First-principles data

According to r2SCAN + SOC, holes in Na3Bi (Fm-3m) (remark: The undoped crystal's own electrons and holes change the coefficient by 10 μV/K or more up to 10¹⁹ per cm³ at 300 K, up to 10²⁰ at 600 K and up to 10²⁰ at 900 K, and the second set's often at heavier doping and lower temperature too. Those values, of which some even have their sign reversed, hang on the gap, and on giving electrons and holes the same relaxation time. r2SCAN can close a real gap. HSE06 gives these bands no gap) has a peak τ-scaled power factor σS²/τ at 300 K under the constraint abs(S) ≥ 100 μV K⁻¹ of 6.5 ×10¹⁰ W/(m K² s) and a peak τ-scaled power factor σS²/τ at 600 K under the constraint abs(S) ≥ 100 μV K⁻¹ of 25 ×10¹⁰ W/(m K² s).